First-principles data

With DFT-PBEsol, we obtain for MgCdZnSe3 (P1) a polycrystalline shear modulus in the Voigt-Reuss-Hill approximation of 18.53 GPa, a Hill-averaged Young's modulus of 49.88 GPa, a max. Γ phonon freq. (computed cell) of 288.1 1/cm, a formation energy referenced to the Cc phases of Mg2ZnSe3 and Cd2ZnSe3 of 0.249 meV/atom, a Hill-averaged Poisson ratio of 0.346 and a longitudinal wave velocity of the polycrystalline aggregate of 4.059 km/s.

Calculations on cubic RbK2P (Fm-3m) with MACE-MPA-0+D3(BJ) (machine-learned potential) yield a polycrystalline shear modulus in the Voigt-Reuss-Hill approximation of 13.06 GPa, a Hill-averaged Young's modulus of 34.20 GPa, a stiffness matrix element C11 of 38.62 GPa, a stiffness matrix element C12 of 25.49 GPa, a stiffness matrix element C44 of 20.64 GPa and a Hill-averaged Poisson ratio of 0.309.

Calculations on orthorhombic Cd2Hg2SeTe3 (Pmm2) with DFT-PBEsol yield a polycrystalline shear modulus in the Voigt-Reuss-Hill approximation of 13.91 GPa, a Hill-averaged Young's modulus of 37.71 GPa, a Hill-averaged Poisson ratio of 0.356, a longitudinal wave velocity of the polycrystalline aggregate of 3.004 km/s, a transverse sound velocity vt of the polycrystalline aggregate of 1.421 km/s and a ΘD (elastic) of 148.7 K.

Calculations on tetragonal Al2CO (I-42d) with PET-OMat-S (machine-learned potential) yield a polycrystalline shear modulus in the Voigt-Reuss-Hill approximation of 82.37 GPa, a Hill-averaged Young's modulus of 208.6 GPa, a stiffness matrix element C11 of 196.2 GPa, a stiffness matrix element C12 of 128.7 GPa, a stiffness matrix element C13 of 110.7 GPa and a stiffness matrix element C33 of 248.9 GPa.

With PET-OMAD-S (machine-learned potential), we obtain for hexagonal Ti2In (P6_3/mmc) a polycrystalline shear modulus in the Voigt-Reuss-Hill approximation of 47.54 GPa, a Hill-averaged Young's modulus of 123.9 GPa, a stiffness matrix element C11 of 178.3 GPa, a stiffness matrix element C12 of 111.9 GPa, a stiffness matrix element C13 of 35.13 GPa and a stiffness matrix element C33 of 226.1 GPa.

Calculations on orthorhombic Zn6STe5 (C222) with PET-OMAD-S (machine-learned potential) yield a polycrystalline shear modulus in the Voigt-Reuss-Hill approximation of 24.39 GPa, a Hill-averaged Young's modulus of 63.33 GPa, a Hill-averaged Poisson ratio of 0.298, a longitudinal wave velocity of the polycrystalline aggregate of 3.902 km/s, a transverse sound velocity vt of the polycrystalline aggregate of 2.092 km/s and a ΘD (elastic) of 233.6 K.

With PET-MAD-S 1.6 (machine-learned potential), we obtain for rhombohedral Pt5Pd3 (R-3m) a polycrystalline shear modulus in the Voigt-Reuss-Hill approximation of 38.82 GPa, a Hill-averaged Young's modulus of 109.4 GPa, a stiffness matrix element C11 of 269.0 GPa, a stiffness matrix element C12 of 172.1 GPa, a stiffness matrix element C13 of 161.9 GPa and a stiffness matrix element C33 of 269.7 GPa.

Calculations on tetragonal Nb2MoRu4Ir (P4/mmm) with MACE-MPA-0 (machine-learned potential) yield a polycrystalline shear modulus in the Voigt-Reuss-Hill approximation of 83.60 GPa, a Hill-averaged Young's modulus of 225.6 GPa, a stiffness matrix element C11 of 327.8 GPa, a stiffness matrix element C12 of 191.4 GPa, a stiffness matrix element C13 of 214.3 GPa and a stiffness matrix element C33 of 361.2 GPa.

Calculations on rhombohedral CdHg3SeTe3 (R3m) with Stillinger-Weber (force field) yield a polycrystalline shear modulus in the Voigt-Reuss-Hill approximation of 16.80 GPa, a Hill-averaged Young's modulus of 44.79 GPa, a stiffness matrix element C11 of 69.06 GPa, a stiffness matrix element C12 of 33.94 GPa, a stiffness matrix element C13 of 30.96 GPa and a stiffness matrix element C33 of 71.27 GPa.

With PET-OMat-S (machine-learned potential), we obtain for monoclinic InAl2P2Sb (Cm) a polycrystalline shear modulus in the Voigt-Reuss-Hill approximation of 31.12 GPa, a Hill-averaged Young's modulus of 79.26 GPa, a max. Γ phonon freq. (computed cell) of 400.3 1/cm, a Hill-averaged Poisson ratio of 0.273, an estimated Vickers hardness (empirical correlation) of 4.700 GPa and a longitudinal wave velocity of the polycrystalline aggregate of 5.099 km/s.

With DFT-PBEsol, we obtain for Pb3CaTe4 (Cmmm) a polycrystalline shear modulus in the Voigt-Reuss-Hill approximation of 24.52 GPa, a Hill-averaged Young's modulus of 61.99 GPa, a Hill-averaged Poisson ratio of 0.264, a longitudinal wave velocity of the polycrystalline aggregate of 3.223 km/s and a transverse sound velocity vt of the polycrystalline aggregate of 1.825 km/s.

Calculations on SrPtGa (P-6m2) with PET-OMAD-S (machine-learned potential) yield a polycrystalline shear modulus in the Voigt-Reuss-Hill approximation of 20.04 GPa, a Hill-averaged Young's modulus of 54.51 GPa, a stiffness matrix element C11 of 119.2 GPa, a stiffness matrix element C12 of 91.29 GPa, a stiffness matrix element C13 of 35.59 GPa and a stiffness matrix element C33 of 71.17 GPa.